{"formula": "gaseous VO", "case": "name: vanadium monoxide", "xc": "ωB97M-V//ωB97X-D3(BJ)", "V 4s contribution to the hole orbital after ionisation without geometry relaxation [%]": 78, "V 3d contribution to the hole orbital after ionisation without geometry relaxation [%]": 11, "fraction of the orbital vacated by vertical ionization not spanned by the occupied free-atom shells [%]": 6, "rms radius of the hole orbital for vertical ionization [Å]": 1.8}